DFT results

## monoclinic NiPd2Te6 (space group C2/m)
r2SCAN results
volume per atom: 26.8 Å3/atom

## NaY2AgSe4 (space group P2/m), neutral Se vacancy (next to 1 Ag, 2 Na and 3 Y), 32-atom cell
HSE06 results
computed maximum gap around the Fermi energy: 2.427 eV
computed gap between the highest occupied and lowest unoccupied levels: 2.427 eV

## tetragonal Ga3IrCa (100) surface (space group I4mm), 8.4 Å thick film
r²SCAN-L results
work function φ: 3.52 eV

## orthorhombic W6V5Ta (001) surface (space group Immm), 6.5 Å thick film
r2SCAN results
nearest-neighbor distance averaged over all atoms: 2.647 Å
film thickness t from the outermost nuclear positions: 4.387 Å
shortest interatomic distance: 2.603 Å

## hexagonal Ir3Mo (10-10) surface (space group P6_3/mmc), 4.7 Å thick film
PBEsol results
specific surface energy: 3.18 J/m^2

## orthorhombic TaYO4 (100) surface (space group Pmn2_1), 3.5 Å thick film
PBEsol results
E_vac − E_CBM: 2.30 eV

## rhombohedral In7P5Sb2 (space group R3m), neutral missing P atom (VP) (site 5 of 5), 42-site supercell, all Δμ = 0 relative to the elemental phases
N12 results
remark: doubtful: it includes the strain energy of another functional's geometry
formation energy E_f: 2.12 eV

## CoPS (space group Pmn21), (100) surface, 13.4 Å film
r2SCAN results
work function φ: 5.06 eV